| compound | space group | case | theory | remark | result |
|---|---|---|---|---|---|
| ZrBr4 adsorbed on bare Cu(111) | - | coverage 1.14 per nm², intact | r²SCAN+rVV10 | - | d_min(Zr_ads-Cu_surf) 2.42 Å; d_min(Br_ads-Cu_surf) 2.58 Å; largest Br-Zr bond length change, adsorbed minus free molecule 0.198 Å |
| fluorine atom adsorbed on an amorphous Ta2O5 film surface with 4.7 × 10¹⁴ OH/cm² | - | 0.79 adsorbates per nm² | r²SCAN+rVV10 | one small patch, and a learned potential made the glass; the surface is metastable, as it has a lower form | d_min(F_ads-Ta_surf) 1.91 Å |
| solid Hf(C6H10NO)2(NEt2)2 (C6H10NO has SMILES CN=C(C)C=C(C)[O-]) | - | molecular crystal, space group C2/c, 2 formula units per primitive cell, hypothetical packing copied from the Zr analogue | r²SCAN-D4//rev-vdW-DF2 | the same calculation in rev-vdW-DF2 missed its lab check on differences between like compounds | magnitude of the static lattice energy (vibrations neglected) 119.8 kJ/mol; enthalpy of sublimation at 298 K, estimated as the static sublimation energy minus 2RT 114.8 kJ/mol; D4 dispersion contribution to the static sublimation energy 82.4 kJ/mol |
| hydrogenated amorphous silicon carbonitride (SiCN:H) with 39% H (modelled as Si36N22C28H54) | - | reaction Si-CH3 + HBr → Si-Br + CH4 of one molecule with one Si-CH3 bond, at the bond with the lowest transition state found | r²SCAN on r²SCAN+rVV10 geometries | barely checked against measurements; the glass is a bond-switching model; probably about 0.2 eV too low, to judge by coupled cluster on molecules; a higher saddle may lie on the way | barrier height from the molecule's lowest-energy configuration adjacent to the bond 0.69 eV |
| the gas-phase dissociative ionization e⁻ + Ge(OH)3 → Ge(OH)2⁺ + OH + 2 e⁻ | - | - | ωB97M-V//ωB97X-D3(BJ) | not checked against measurements | thermodynamic threshold (T = 0 K) 11.71 eV |
| chromium volume diffusion in crystalline fcc gold | - | - | DFT-r2SCAN | this method missed its lab check | activation enthalpy of diffusion, including any defect formation enthalpy 1.23 eV |
| fcc-Ir(111) + 1 Ta adatom/cell | - | slab supercell with a 102 Å² surface area per side | DFT-r2SCAN | - | average Ir–Ta bond length between deposited atoms and the substrate 2.39 Å |
| interfacial Si dangling bond (O₂Si back-bonds) at the Si(110)/SiO2 interface | - | 1.4 Å into the amorphous SiO2 from interface 1, total charge 0, reaction: Si• + HF → Si-F + H | HSE06 + transition-state theory with a kT/h prefactor | one path at one site in one model; the released atom ends up bonded, not free; more than one step, with one saddle converged; not checked against measurements | log10 of the zero-point-energy-corrected forward reaction frequency in Hz (s⁻¹) at 125 °C 10.4; log10 of the zero-point-energy-corrected forward reaction frequency in Hz (s⁻¹) at 400 °C 11.6; zero-point-corrected log10 of the reverse reaction rate in s⁻¹ at 125 °C -5.6; zero-point-corrected log10 of the reverse reaction rate in s⁻¹ at 400 °C 2.2 |
| intermediate in the aqueous oxidation of the Si-H bond of Si(GeH3)F2-H (a cluster model of SiGe) by HO2⁻ | - | 3 further explicit waters, etchant at 1 mol/L, multistep oxidation; at this point: adduct | ωB97M-V/SMD//B3LYP-D4 | - | WBI(Si–H_leaving) 0.85; IAO atomic charge at the Si centre 1.36 e; IAO partial charge of the leaving hydrogen atom -0.23 e; Wiberg bond index (WBI) for the new Si-O bond 0.53 |
| gas-phase electron-impact dissociative ionization BH(NH3) + e⁻ → NH3⁺ + BH + 2e⁻ | - | - | r²SCAN-D4//ωB97X-D3(BJ) | not checked against measurements; a ground state's spin is unsure | thermodynamic threshold (T = 0 K) 11.08 eV |
| ZnGaInO4 | #10 | Mn atom occupying a Ga lattice site, Ga and Zn ordered in rows, charge +1, spin 3/2, about Cs symmetry, nucleus: In with 6 O at 2.13 to 2.26 Å, 3.62 Å from the atom with the most spin, mean of 2 alike | DFT-HSE06 | - | N↑ − N↓ in the atom's Voronoi cell 0.003 electrons; s-projected spin magnetization within the atom's PAW sphere 0.001 electrons; spin-up minus spin-down p occupation in the atom's PAW sphere 0.002 electrons |
| O-precovered Ru(0001) (0.25 ML, hcp sites, 2×2) | - | Cl atom (in Cl4Si2; bonded to Si, and to Ru of the surface; Cl-Si 2.13 Å, Cl-surface Ru 2.55 Å) of reacted Si2Cl6 (split into Cl4Si2 (on O and Ru) and 2 × Cl (on Ru)), adsorbate coverage of 0.99 per nm² | r²SCAN ΔSCF on r²SCAN+rVV10 geometries | not checked against measurements; other products may be lower | Cl 2p3/2 core-level shift (CLS) from Cl bound to Si in gas-phase Si2Cl6 after conversion to the vacuum scale by adding the adsorbate-free surface's work function -1.74 eV; Cl 2p3/2 binding-energy shift excluding final-state relaxation, relative to Cl bound to Si in gaseous Si2Cl6 and aligned to the vacuum level by adding the adsorbate-free work function 0.71 eV; final-state effect on the Cl 2p3/2 core-electron binding energy shift from Cl bonded to Si in gaseous Si2Cl6, with energy scales aligned by adding the adsorbate-free surface's work function -2.45 eV |
| dissociative ionization of gaseous Nb(SH)5 to Nb(SH)4⁺ + SH + 2e⁻ by electron impact | - | - | PBE0-D3(BJ)//ωB97X-D3(BJ) | not checked against measurements | thermodynamic threshold (T = 0 K) 9.33 eV |
| monoclinic (P21/c) ZrO2 with Y on 12.5% of the cation sites and compensating vacancies on 3.12% of the O sites, with the dopants clustered on neighbouring sites | - | Zr28Y4O62 periodic cell, no epitaxial constraint, relaxed lattice | r²SCAN+rVV10 | not checked against measurements; the polar phase is strongly distorted | total energy relative to the ferroelectric orthorhombic phase (Pca21) -14.3 meV per formula unit |
| a free-standing (010) film of 4 cation layers cut from polar orthorhombic (Pmn21) HfO2 | - | indexed on a 3.4 × 5.1 × 3.8 Å cell, bare | r²SCAN+rVV10 | not checked against measurements | mean bond length in cation plane 1 from each surface, averaged over both sides 2.062 Å; mean bond length in cation plane 2 from each surface, averaged over both sides 2.110 Å |
| amorphous phase of In-Ga-Zn-O with 5:1:3 cation stoichiometry | - | Zn atom (bonded to 4 O; 3.78 Å from the defect) at an O vacancy holding one H (charge +1; as H on metal; the missing O was bonded to 3 In and 1 Ga; nearest metals Ga at 1.8 Å, In at 2.2 Å, In at 2.3 Å, In at 2.3 Å and In at 3.4 Å) | LAK on r²SCAN geometries | such values missed their lab check; a learned potential made the glass | nuclear quadrupole coupling constant C_Q of ⁶⁷Zn 25.6 MHz |
| isolated neutral He–Ta diatomic system | - | lowest-energy state found, separate α and β spatial orbitals | scalar-relativistic r²SCAN | - | 2M_S at R = 0.35 Å 5; 2M_S at R = 0.4 Å 5; 2M_S at R = 0.45 Å 3; 2M_S at R = 0.5 Å 3; 2M_S at R = 0.6 Å 3; 2M_S at R = 0.7 Å 3 |
| amorphous phase of In-Ga-Zn-O with 3:1:1 cation stoichiometry | - | O atom (neighbours Ga at 1.87 Å (which has 3 O), In at 2.07 Å (4 O), In at 2.17 Å (5 O); 2.15 Å from the defect) at an O vacancy (charge +1; the missing O was bonded to 2 In and 1 Ga; nearest metals Ga at 1.9 Å, In at 2.2 Å, In at 2.6 Å, In at 3.5 Å and In at 3.7 Å) | HSE06 on r²SCAN geometries | a learned potential made the glass; it may ionize in a larger cell; this form is never the stable one in HSE06 | s-projected atomic spin population (PAW sphere) 0.013 electrons; on-site p spin magnetisation within the PAW radius 0.025 electrons |
| rutile MgF2 | #136 | As atom occupying a Mg lattice site | DFT-HSE06 | - | ZPL energy for hole capture by the 0 charge state 6.15 eV; E_rel (h⁺ capture at q = 0) 2.43 eV; average phonon energy for hole capture in charge state 0 46 meV; lower bound on the Huang–Rhys factor S for hole capture in charge state 0 53.0; classical NMP hole-capture barrier (initial charge state 0) 1.42 eV; emission peak energy for radiative hole capture in charge state 0 3.72 eV |
| amorphous In-Ga-Zn oxide (In:Ga:Zn = 1:1:2) | - | In atom (neighbours O at 2.03, 2.05, 2.14, 2.16 and 2.62 Å; nearest metal Zn at 3.12 Å; 4.28 Å from the defect) at an O vacancy (charge +1; the missing O was bonded to 2 Ga and 1 Zn; nearest metals Ga at 1.9 Å, Zn at 2.6 Å, Ga at 2.9 Å, Zn at 3.1 Å and Zn at 3.2 Å) | HSE06 on r²SCAN geometries | a learned potential made the glass; this form is never the stable one in HSE06 | s-projected atomic spin population (PAW sphere) 0.002 electrons; on-site p spin magnetisation within the PAW radius 0.001 electrons; on-site d spin population (PAW sphere) 0.000 electrons |
| amorphous phase of In-Ga-Zn-O with 5:1:6 cation stoichiometry | - | O atom (of a hydroxyl; neighbours In at 2.10 Å (which has 4 O), In at 2.26 Å (6 O); H at 0.979 Å; 0.98 Å from the defect) at interstitial H (charge +1; as a hydroxyl; nearest metals Zn at 2.5 Å, Zn at 2.6 Å, In at 2.6 Å, In at 2.6 Å and In at 2.8 Å) | DFT-r2SCAN | not checked against measurements; a learned potential made the glass; without the cell's charged background, about 0.2 eV higher per unit of positive charge; with the core hole its sign may differ | initial-state chemical shift of the O 1s binding energy from its mean in the defect-free film 1.09 eV; initial-state contribution to the O 1s binding energy shift, referenced to the same atom with no defect present 0.85 eV |
| amorphous Ga2O3 | - | O atom (bonded to 3 Ga; 3.93 Å from the defect) at interstitial H (charge -1; as H on metal; nearest metals Ga at 1.7 Å, Ga at 1.8 Å, Ga at 2.6 Å, Ga at 3.2 Å and Ga at 3.4 Å) | LAK on r²SCAN geometries | such values missed their lab check; a learned potential made the glass; usually not the lowest form at this charge | nuclear quadrupole coupling constant C_Q of ¹⁷O 5.47 MHz |
| gas-phase electron-impact dissociative ionization LaO(OH) + e⁻ → OH⁺ + LaO + 2e⁻ | - | - | PBE0-D3(BJ)//ωB97X-D3(BJ) | not checked against measurements | thermodynamic threshold (T = 0 K) 17.56 eV |
| the aqueous oxidation of the Ge-Si bond of GeHF2-SiH3 (a cluster model of SiGe) by peracetic acid | - | 3 further explicit waters, etchant at 1 mol/L, multistep oxidation | ωB97M-V/C-PCM//B3LYP-D4 | this method missed its lab check; the change with temperature is unreliable; ωB97M-V's barriers for Ge and SiGe are far above those from measured etch rates | common logarithm of the transition-state theory (TST) rate per bond per second in 1 molar etchant at 80 °C -1.6 |